| crystal | space group | theory | result |
|---|---|---|---|
| LiMnFeF6 | P321 | r²SCAN+U | nearest neighbours (Fe–F) 1.94 Å; nearest neighbours (Li–F) 1.97 Å; nearest neighbours (Mn–F) 2.07 Å |
| monoclinic As2Ni5O12 | C2, no. 5 | r²SCAN+U | nearest neighbours (As–O) 1.68 Å; nearest neighbours (Ni–O) 1.85 Å |
| tetragonal AsMnV | P4/nmm, no. 129 | DFT-r2SCAN | nearest neighbours (Mn–As) 2.52 Å; nearest neighbours (V–As) 2.55 Å |
| cubic HgRh2Se4 | Fd-3m, no. 227 | DFT-r2SCAN | nearest neighbours (Rh–Se) 2.50 Å; nearest neighbours (Hg–Se) 2.65 Å |
| monoclinic Ba2InIr | Cm, no. 8 | r²SCAN+rVV10 | nearest neighbours (Ir–In) 2.69 Å; nearest neighbours (Ba–Ir) 3.16 Å |
| rhombohedral BiInSe3 | R3m, no. 160 | r²SCAN+rVV10 | nearest neighbours (In–Se) 2.68 Å; nearest neighbours (Bi–Se) 2.82 Å |
| tetragonal Se4TeZn5 | I-4m2, no. 119 | DFT-r2SCAN | nearest neighbours (Zn–Se) 2.47 Å; nearest neighbours (Zn–Te) 2.60 Å |
| orthorhombic C3Hf4O | Cmmm, no. 65 | DFT-r2SCAN | nearest neighbours (Hf–C) 2.25 Å; nearest neighbours (Hf–O) 2.34 Å |
| ScZr6Co2 | Immm | DFT-r2SCAN | nearest neighbours (Co–Co) 2.37 Å; nearest neighbours (Zr–Co) 2.41 Å; nearest neighbours (Sc–Zr) 2.97 Å |
| ullmannite NiSSb | - | DFT-r2SCAN | nearest neighbours (Ni–S) 2.38 Å; nearest neighbours (Sb–S) 2.53 Å |
| cubic AgCuInY | F-43m, no. 216 | DFT-r2SCAN | nearest neighbours (Cu–In) 2.94 Å; nearest neighbours (Y–Ag) 2.94 Å; nearest neighbours (Y–Cu) 2.94 Å |
| monoclinic Te4Ti3 | C2/m, no. 12 | r²SCAN+rVV10 | nearest neighbours (Ti–Te) 2.72 Å |
| monoclinic GeSe4V | P2/m, no. 10 | r²SCAN+rVV10 | nearest neighbours (V–Se) 2.50 Å; nearest neighbours (Ge–Se) 2.54 Å |
| orthorhombic Ag2F7NiSc | Imm2, no. 44 | r²SCAN+U | nearest neighbours (Ni–F) 1.97 Å; nearest neighbours (Sc–F) 2.00 Å; nearest neighbours (Ag–F) 2.35 Å |
| monoclinic Bi2CoNiO6 | P21/c, no. 14 | DFT-r2SCAN | nearest neighbours (Co–O) 1.90 Å; nearest neighbours (Ni–O) 2.03 Å; nearest neighbours (Bi–O) 2.27 Å |
| rhombohedral BaSi2Sr2Zn2 | R-3m, no. 166 | r²SCAN+rVV10 | nearest neighbours (Zn–Si) 2.48 Å; nearest neighbours (Sr–Si) 3.28 Å; nearest neighbours (Ba–Zn) 3.50 Å |
| triclinic AuBrGaI3 | P1, no. 1 | r²SCAN+rVV10 | nearest neighbours (Ga–Br) 2.31 Å; nearest neighbours (Ga–I) 2.52 Å; nearest neighbours (Au–I) 2.59 Å |
| monoclinic Ag2CeCl8Na | P2/m, no. 10 | r²SCAN+rVV10 | nearest neighbours (Ag–Cl) 2.51 Å; nearest neighbours (Ce–Cl) 2.60 Å; nearest neighbours (Na–Cl) 2.71 Å |
| BaTa4O6 | P4/mmm | DFT-r2SCAN | nearest neighbours (Ta–O) 2.09 Å; nearest neighbours (Ba–O) 2.87 Å |
| monoclinic CoO2 | C2/m, no. 12 | r²SCAN+U+rVV10 | nearest neighbours (Co–O) 1.86 Å |
| orthorhombic O7Sn2Sr3 | Cmcm, no. 63 | DFT-r2SCAN | nearest neighbours (Sn–O) 2.05 Å; nearest neighbours (Sr–O) 2.42 Å |
| rhombohedral BrCa2N | R-3m, no. 166 | DFT-r2SCAN | nearest neighbours (Ca–N) 2.46 Å; nearest neighbours (Ca–Br) 3.08 Å |
| SrV2O6 | C2/c | DFT-r2SCAN | nearest neighbours (V–O) 1.64 Å; nearest neighbours (Sr–O) 2.44 Å |
| monoclinic AsSn | C2/m, no. 12 | r²SCAN+rVV10 | nearest neighbours (Sn–As) 2.64 Å |